DFT results

Compound & Symmetry & Theory & Result \\
\hline
Na$_{2}$CdO$_{2}$ & Pbcn & r²SCAN & change of the mean refractive index with pressure -1.27 10⁻³ per GPa; largest stress-optic coefficient 5.99 per TPa; largest acousto-optic figure of merit for longitudinal sound 2.55 10⁻¹⁵ s³/kg; largest Brillouin figure n⁷p²/ρv 12.4 10⁻⁹ m² s/kg \\
Zr$_{2}$SnO$_{6}$ & C2/m & r2SCAN+rVV10 & change of the mean refractive index with pressure 10.38 10⁻³ per GPa; largest stress-optic coefficient 29.3 per TPa; largest acousto-optic figure of merit for longitudinal sound 14.27 10⁻¹⁵ s³/kg; largest Brillouin figure n⁷p²/ρv 468.2 10⁻⁹ m² s/kg \\
K2MgSnI6 & P312 & r2SCAN+rVV10 & change of the mean refractive index with pressure 82.06 10⁻³ per GPa; largest stress-optic coefficient 43.44 per TPa; largest acousto-optic figure of merit for longitudinal sound 314 10⁻¹⁵ s³/kg; largest Brillouin figure n⁷p²/ρv 798.7 10⁻⁹ m² s/kg \\
KICl$_{2}$ & Pbca & r2SCAN+rVV10 & change of the mean refractive index with pressure 61.52 10⁻³ per GPa; largest stress-optic coefficient 152.6 per TPa; largest acousto-optic figure of merit for longitudinal sound 135.45 10⁻¹⁵ s³/kg; largest Brillouin figure n⁷p²/ρv 1567.4 10⁻⁹ m² s/kg \\
NASICON-type NaZr$_{2}$(PO$_{4}$)$_{3}$ & - & r2SCAN+rVV10 & change of the mean refractive index with pressure 1.53 10⁻³ per GPa; largest stress-optic coefficient 6.8 per TPa; largest acousto-optic figure of merit for longitudinal sound 0.67 10⁻¹⁵ s³/kg; largest Brillouin figure n⁷p²/ρv 39.7 10⁻⁹ m² s/kg \\
NaSnN & P6$_{3}$mc & r²SCAN & change of the mean refractive index with pressure -0.35 10⁻³ per GPa; largest stress-optic coefficient 20.26 per TPa; largest acousto-optic figure of merit for longitudinal sound 6.57 10⁻¹⁵ s³/kg; largest Brillouin figure n⁷p²/ρv 278 10⁻⁹ m² s/kg \\
Cs$_{6}$PdAu$_{4}$H$_{18}$ & I4/mmm & r2SCAN+rVV10 & change of the mean refractive index with pressure 71.56 10⁻³ per GPa; largest stress-optic coefficient 138.4 per TPa; largest acousto-optic figure of merit for longitudinal sound 443.15 10⁻¹⁵ s³/kg; largest Brillouin figure n⁷p²/ρv 1683.1 10⁻⁹ m² s/kg \\
CsCl-type TlI & Pm-3m & r2SCAN+rVV10 & change of the mean refractive index with pressure 59.91 10⁻³ per GPa; largest stress-optic coefficient 128.68 per TPa; largest acousto-optic figure of merit for longitudinal sound 426.9 10⁻¹⁵ s³/kg \\
K$_{2}$HfSe$_{3}$ & C2/c & r2SCAN+rVV10 & change of the mean refractive index with pressure 36.87 10⁻³ per GPa; largest stress-optic coefficient 26.89 per TPa; largest acousto-optic figure of merit for longitudinal sound 81.6 10⁻¹⁵ s³/kg; largest Brillouin figure n⁷p²/ρv 1149.6 10⁻⁹ m² s/kg \\
ordered CsI$_{2.5}$Br$_{0.5}$ & Cm & r2SCAN+rVV10 & change of the mean refractive index with pressure 52.58 10⁻³ per GPa; largest Brillouin figure n⁷p²/ρv 4907 10⁻⁹ m² s/kg \\
NaTlO & C2/m & r2SCAN+rVV10 & change of the mean refractive index with pressure 29.81 10⁻³ per GPa; largest acousto-optic figure of merit for longitudinal sound 110.91 10⁻¹⁵ s³/kg; largest Brillouin figure n⁷p²/ρv 1779 10⁻⁹ m² s/kg \\
RbClF & I4/mmm & r²SCAN & change of the mean refractive index with pressure 19.39 10⁻³ per GPa; largest stress-optic coefficient 36.99 per TPa; largest acousto-optic figure of merit for longitudinal sound 18.89 10⁻¹⁵ s³/kg \\
double perovskite Ba$_{2}$ScNbO$_{6}$ & Fm$\bar{3}$m & r2SCAN+rVV10 & change of the mean refractive index with pressure 0.39 10⁻³ per GPa; largest stress-optic coefficient 2.64 per TPa; largest acousto-optic figure of merit for longitudinal sound 0.30 10⁻¹⁵ s³/kg; largest Brillouin figure n⁷p²/ρv 29.3 10⁻⁹ m² s/kg \\
RbBrClF & P21/m & r2SCAN+rVV10 & change of the mean refractive index with pressure 39.74 10⁻³ per GPa; largest stress-optic coefficient 43.79 per TPa; largest acousto-optic figure of merit for longitudinal sound 53.4 10⁻¹⁵ s³/kg; largest Brillouin figure n⁷p²/ρv 1081.3 10⁻⁹ m² s/kg \\
zavaritskite (BiOF) & P4/nmm & r2SCAN+rVV10 & change of the mean refractive index with pressure 2.49 10⁻³ per GPa; largest stress-optic coefficient 8.22 per TPa; largest acousto-optic figure of merit for longitudinal sound 9.35 10⁻¹⁵ s³/kg; largest Brillouin figure n⁷p²/ρv 67.0 10⁻⁹ m² s/kg \\
CsBrCl$_{2}$ & Pnma & r2SCAN+rVV10 & change of the mean refractive index with pressure 55.43 10⁻³ per GPa; largest stress-optic coefficient 134.5 per TPa; largest acousto-optic figure of merit for longitudinal sound 146.17 10⁻¹⁵ s³/kg; largest Brillouin figure n⁷p²/ρv 1635.5 10⁻⁹ m² s/kg \\
Ra2H3Br & P-3m1 & r²SCAN & change of the mean refractive index with pressure 19.53 10⁻³ per GPa; largest stress-optic coefficient 10.17 per TPa; largest acousto-optic figure of merit for longitudinal sound 16.1 10⁻¹⁵ s³/kg \\
tetragonal ZrO$_{2}$ & - & r2SCAN+rVV10 & change of the mean refractive index with pressure 1.19 10⁻³ per GPa; largest stress-optic coefficient 4.9 per TPa; largest acousto-optic figure of merit for longitudinal sound 1.40 10⁻¹⁵ s³/kg; largest Brillouin figure n⁷p²/ρv 111.5 10⁻⁹ m² s/kg \\
CsIBr$_{2}$ & R$\bar{3}$m & r2SCAN+rVV10 & change of the mean refractive index with pressure 62.31 10⁻³ per GPa; largest stress-optic coefficient 57.38 per TPa; largest acousto-optic figure of merit for longitudinal sound 143.35 10⁻¹⁵ s³/kg; largest Brillouin figure n⁷p²/ρv 1362 10⁻⁹ m² s/kg \\
Sb$_{4}$O$_{5}$Br$_{2}$ & P2$_{1}$/c & r2SCAN+rVV10 & change of the mean refractive index with pressure 31.69 10⁻³ per GPa; largest stress-optic coefficient 66.52 per TPa; largest acousto-optic figure of merit for longitudinal sound 122.1 10⁻¹⁵ s³/kg; largest Brillouin figure n⁷p²/ρv 2231.2 10⁻⁹ m² s/kg \\
orthorhombic CsPbCl3 & Pnma & r2SCAN+rVV10 & change of the mean refractive index with pressure 24.92 10⁻³ per GPa; largest acousto-optic figure of merit for longitudinal sound 62.6 10⁻¹⁵ s³/kg; largest Brillouin figure n⁷p²/ρv 650.3 10⁻⁹ m² s/kg \\
BaHgO$_{2}$ & R$\bar{3}$m & r²SCAN & change of the mean refractive index with pressure 12.56 10⁻³ per GPa; largest acousto-optic figure of merit for longitudinal sound 7.98 10⁻¹⁵ s³/kg; largest Brillouin figure n⁷p²/ρv 224.3 10⁻⁹ m² s/kg \\
Cs3BAs2 & P21/c & r2SCAN+rVV10 & change of the mean refractive index with pressure 61.93 10⁻³ per GPa; largest stress-optic coefficient 70.37 per TPa; largest acousto-optic figure of merit for longitudinal sound 247.2 10⁻¹⁵ s³/kg; largest Brillouin figure n⁷p²/ρv 2031.7 10⁻⁹ m² s/kg \\
BiMgO(BO$_{3}$) & Pbcn & r2SCAN+rVV10 & change of the mean refractive index with pressure 14.07 10⁻³ per GPa; largest stress-optic coefficient 7.74 per TPa; largest acousto-optic figure of merit for longitudinal sound 21 10⁻¹⁵ s³/kg; largest Brillouin figure n⁷p²/ρv 326.5 10⁻⁹ m² s/kg \\
ordered CsBr$_{0.5}$Cl$_{2.5}$ & Pmc2$_{1}$ & r2SCAN+rVV10 & change of the mean refractive index with pressure 53.84 10⁻³ per GPa; largest acousto-optic figure of merit for longitudinal sound 134.25 10⁻¹⁵ s³/kg; largest Brillouin figure n⁷p²/ρv 1629.5 10⁻⁹ m² s/kg \\
Ca$_{3}$AsCl$_{3}$ & Pm$\bar{3}$m & r2SCAN+rVV10 & change of the mean refractive index with pressure 13.67 10⁻³ per GPa; largest stress-optic coefficient 15.5 per TPa; largest acousto-optic figure of merit for longitudinal sound 8.43 10⁻¹⁵ s³/kg \\
NaBiO2 & C2/c & r2SCAN+rVV10 & change of the mean refractive index with pressure 27.45 10⁻³ per GPa; largest stress-optic coefficient 30.1 per TPa; largest acousto-optic figure of merit for longitudinal sound 64.27 10⁻¹⁵ s³/kg; largest Brillouin figure n⁷p²/ρv 1522.2 10⁻⁹ m² s/kg \\
B1 K2 Li1 P2 & P2$_1$/c & r2SCAN+rVV10 & change of the mean refractive index with pressure 33.17 10⁻³ per GPa; largest stress-optic coefficient 36.07 per TPa; largest acousto-optic figure of merit for longitudinal sound 48.65 10⁻¹⁵ s³/kg; largest Brillouin figure n⁷p²/ρv 1906 10⁻⁹ m² s/kg \\
rock-salt RbBr & - & r2SCAN+rVV10 & change of the mean refractive index with pressure 24.47 10⁻³ per GPa; largest stress-optic coefficient 19.3 per TPa; largest acousto-optic figure of merit for longitudinal sound 15.61 10⁻¹⁵ s³/kg; largest Brillouin figure n⁷p²/ρv 162.7 10⁻⁹ m² s/kg \\
Cs$_{2}$HgO$_{2}$ & I4/mmm & r²SCAN & change of the mean refractive index with pressure 23.10 10⁻³ per GPa; largest stress-optic coefficient 27.22 per TPa; largest acousto-optic figure of merit for longitudinal sound 31.9 10⁻¹⁵ s³/kg \\
Ba$_{5}$CdC$_{12}$O$_{12}$N$_{12}$ & R$\bar{3}$ & r2SCAN+rVV10 & change of the mean refractive index with pressure 11.55 10⁻³ per GPa; largest stress-optic coefficient 23.8 per TPa; largest acousto-optic figure of merit for longitudinal sound 8.06 10⁻¹⁵ s³/kg; largest Brillouin figure n⁷p²/ρv 266.9 10⁻⁹ m² s/kg \\
K$_{2}$PdBr$_{6}$ & I4/m & r2SCAN+rVV10 & change of the mean refractive index with pressure 123.32 10⁻³ per GPa; largest stress-optic coefficient 215 per TPa; largest acousto-optic figure of merit for longitudinal sound 1129.3 10⁻¹⁵ s³/kg; largest Brillouin figure n⁷p²/ρv 10794.2 10⁻⁹ m² s/kg \\